Q: What does DFT-HSE06 give for a N–Ga defect pair (N_O–Ga_Si) in α-quartz SiO2 (charge +1, spin 1/2, about C1 symmetry, nucleus: N with 1 O at 1.33 Å, 1 Si at 1.82 Å and 1 Ga at 1.95 Å, part of the defect and with the most spin)?
A: The local p-channel spin population (PAW-sphere projection) is 0.449 electrons.

Q: What does DFT-HSE06 give for Al substituting for Ti in rutile TiO2 (space group P42/mnm, #136) (charge +1, spin 1, about Cs symmetry, nucleus: Ti with 6 O at 1.84 to 2.15 Å, 2.15 Å from the atom with the most spin, mean of 2 alike)?
A: The local p-channel spin population (PAW-sphere projection) is -0.003 electrons and the atomic d spin population ρd (PAW sphere) is -0.018 electrons.